First-principles data

Compound, Space group, Case, Functional, Result
monoclinic CoGeTeO6, #8, -, r²SCAN+U, density 6.28 g/cm³; energy above competing phases 32 meV/atom
Ti2GeO6, Pbcn, -, DD-r²SCANH with spin-orbit coupling, excess of the least direct gap over the band gap by DD-r2SCANH 0.16 eV
LaO, Cmcm, -, r²SCAN+rVV10, volume 17.0 Å³/atom
rhombohedral Ni3Ga3Ge2, #166, -, DFT (r2SCAN), density 7.78 g/cm³; energy above competing phases 26 meV/atom; cohesive energy 4.09 eV/atom; states at Fermi level 0.29 per eV per atom
tetragonal Re2Si3, #139, H interstitial defect (H_i), DFT (r2SCAN), binding energy of one added H atom -1.05 eV; volume that one added H atom takes up 4.4 Å³; change of the cell's net moment with one H atom added 0.00 μB
BaIr2Si2, I4/mmm, -, DFT (r2SCAN), energy of formation -0.90 eV/atom
monoclinic K3NaMg6Sn2O12, #12, -, G0W0 from r²SCAN, theoretical band gap by G0W0 6.25 eV
BaYAgTe3, Cmcm, -, r²SCAN+rVV10, bulk modulus 40 GPa